Computed values

At the r²SCAN+rVV10//rev-vdW-DF2 level, the reaction MoF₆* + Si* → MoF₅* + SiF* on Mo(110) precovered with 10.7 Si per nm² (surface cell area 1.12 nm²) (remark: the same calculation in rev-vdW-DF2 missed its lab check on clean surfaces' barriers; the surface itself rearranges; only an estimate, as no saddle converged; the clean surface's value is doubtful; further bonds break past the saddle) shows a transition-state energy relative to that on the clean surface, both referenced to the gas phase of 0.87 eV. At the RPBE//rev-vdW-DF2 level, the reaction Ru(PhEt)(chd)* → Ru(cyclo[C(CHCH3)CHCHCHCHCH])(chd)* + H* on Ru(0001) precovered with 7.5 O per nm² (1.59 nm² cell, PhEt: ethylbenzene, chd: 1,3-cyclohexadiene) shows a transition-state energy relative to that on the clean surface, both referenced to the gas phase of 0.67 eV.